First-principles data

GeNiTi half-Heusler by r2SCAN meta-GGA -> rms displacement along one axis at 298 K (Ti) 0.062 Å, rms displacement along one axis at 298 K (Ni) 0.062 Å, rms displacement along one axis at 298 K (Ge) 0.063 Å
ThCr2Si2-type Co2ScSi2 by r2SCAN meta-GGA -> rms displacement along one axis at 298 K (Sc) 0.076 Å, rms displacement along one axis at 298 K (Co) 0.060 Å, rms displacement along one axis at 298 K (Si) 0.063 Å
pyrite-type stannic oxide (Pa-3, #205) by r2SCAN meta-GGA -> rms displacement along one axis at 298 K (Sn) 0.055 Å, rms displacement along one axis at 298 K (O) 0.070 Å
Na3WO4Cl (P4/nmm) by r2SCAN meta-GGA -> rms displacement along one axis at 298 K (Na) 0.125 Å, rms displacement along one axis at 298 K (W) 0.090 Å, rms displacement along one axis at 298 K (O) 0.125 Å, rms displacement along one axis at 298 K (Cl) 0.121 Å
Ca10(AsO4)6Se (P-3) by r2SCAN meta-GGA -> rms displacement along one axis at 298 K (Ca) 0.097 Å, rms displacement along one axis at 298 K (As) 0.078 Å, rms displacement along one axis at 298 K (O) 0.116 Å, rms displacement along one axis at 298 K (Se) 0.105 Å
barium hydride chloride (BaHCl) (P4/nmm, #129) by r2SCAN meta-GGA -> rms displacement along one axis at 298 K (Ba) 0.104 Å, rms displacement along one axis at 298 K (H) 0.167 Å, rms displacement along one axis at 298 K (Cl) 0.127 Å
Fe3B7O14 (Cc) by r²SCAN+U -> rms displacement along one axis at 298 K (Fe) 0.069 Å, rms displacement along one axis at 298 K (B) 0.061 Å, rms displacement along one axis at 298 K (O) 0.066 Å
spodiosite-type Ca2ClCrO4 by r²SCAN+U -> rms displacement along one axis at 298 K (Ca) 0.093 Å, rms displacement along one axis at 298 K (Cr) 0.073 Å, rms displacement along one axis at 298 K (Cl) 0.123 Å, rms displacement along one axis at 298 K (O) 0.095 Å
LaZn2 (Imma, #74) by r2SCAN meta-GGA -> rms displacement along one axis at 298 K (La) 0.111 Å, rms displacement along one axis at 298 K (Zn) 0.112 Å
AsHK2 (Cmcm, #63) by r²SCAN+rVV10 -> rms displacement along one axis at 298 K (K) 0.173 Å, rms displacement along one axis at 298 K (As) 0.160 Å, rms displacement along one axis at 298 K (H) 0.246 Å
Cr3Mg2S8V (R-3m, #166) by r2SCAN meta-GGA -> rms displacement along one axis at 298 K (Mg) 0.095 Å, rms displacement along one axis at 298 K (Cr) 0.081 Å, rms displacement along one axis at 298 K (V) 0.087 Å, rms displacement along one axis at 298 K (S) 0.088 Å
GdO2 (C2/m, #12) by r2SCAN meta-GGA -> rms displacement along one axis at 298 K (Gd) 0.065 Å, rms displacement along one axis at 298 K (O) 0.080 Å
cesium tetraperoxotantalate(V) (Cs3Ta(O2)4) (I-42m, #121) by r2SCAN meta-GGA -> rms displacement along one axis at 298 K (Cs) 0.161 Å, rms displacement along one axis at 298 K (Ta) 0.112 Å, rms displacement along one axis at 298 K (O) 0.152 Å
AlCu8Ga2 (C2/m, #12) by r2SCAN meta-GGA -> rms displacement along one axis at 298 K (Cu) 0.085 Å, rms displacement along one axis at 298 K (Ga) 0.083 Å, rms displacement along one axis at 298 K (Al) 0.082 Å
Mg17Sr2 (P6_3/mmc, #194) by r2SCAN meta-GGA -> rms displacement along one axis at 298 K (Sr) 0.120 Å, rms displacement along one axis at 298 K (Mg) 0.124 Å
Ba2O6PtZr (Fm-3m, #225) by r2SCAN meta-GGA -> rms displacement along one axis at 298 K (Ba) 0.074 Å, rms displacement along one axis at 298 K (Pt) 0.045 Å, rms displacement along one axis at 298 K (Zr) 0.054 Å, rms displacement along one axis at 298 K (O) 0.080 Å